Simulation summary

Compound & Case & Functional & Remark & Result \\
\hline
reaction Ru(dmpd)2* → Ru(dmpd)* + dmpd* on Ru(10-15) precovered with 1.2 dmpd per nm² & 1.69 nm² cell, dmpd: 2,4-dimethylpentadienyl & r2SCAN+rVV10//rev-vdW-DF2 & the same calculation in rev-vdW-DF2 missed its lab check on clean surfaces' barriers; an adsorbed state may be short-lived; a lower path may have been missed; the saddle is mainly another motion than the bond's breaking; DFT didn't follow the whole path & intrinsic activation energy of the surface step, from the adsorbed reactant 0.32 eV \\
In-Ga-Zn oxide (amorphous, 2:3:1 metal atomic ratio) & Zn atom (neighbours O at 1.91, 1.95, 2.10, 2.11 and 2.45 Å; nearest metal Ga at 2.93 Å; 3.05 Å from the defect) at interstitial H (charge +1; as a hydroxyl; nearest metals Ga at 2.5 Å, In at 2.7 Å, In at 2.9 Å, Zn at 3.1 Å and Ga at 3.1 Å) & r2SCAN ΔSCF & not checked against measurements; a learned potential made the glass; without the cell's charged background, about 0.2 eV higher per unit of positive charge & ΔBE(Zn 2p) relative to the Zn mean in the defect-free film -0.12 eV \\
(0001)-oriented wurtzite Al$_{0.67}$Sc$_{0.33}$N between short-circuited titanium-terminated TiN(111) electrodes & 8 cation planes thick, ordered alloy with zigzag chains of the rarer cation, rock-salt TiN strained to fit the film, abrupt single-domain model, polarized from bottom to top, with one added H atom in the layer of cation plane 5 from the bottom, one per 55 Å², neutral cell, planes counted from the interface that the polarization points away from & r2SCAN+rVV10 & not checked against measurements; the electrode is strained by up to 5.6% & mean QTAIM charge of the cations in cation plane 1 2.14 e; mean QTAIM charge of the cations in cation plane 2 2.23 e; mean QTAIM charge of the cations in cation plane 3 2.23 e; mean QTAIM charge of the cations in cation plane 4 2.23 e; mean QTAIM charge of the cations in cation plane 5 2.23 e; mean QTAIM charge of the cations in cation plane 6 2.22 e \\
6-cation-layer rutile (P42/mnm) GeO$_{2}$(101) slab in vacuum & 2×1 in-plane cell, 2 excess O bonded as peroxide on each of the two surfaces per 46 Å² & r2SCAN+rVV10 & not checked against measurements & mean cation Bader charge Q$_{B}$ in cation layer 1 from the surface, averaged over the upper and lower faces 2.47 e; mean cation Bader charge Q$_{B}$ in cation layer 2 from the surface, averaged over the upper and lower faces 2.58 e; mean cation Bader charge Q$_{B}$ in cation layer 3 from the surface, averaged over the upper and lower faces 2.59 e \\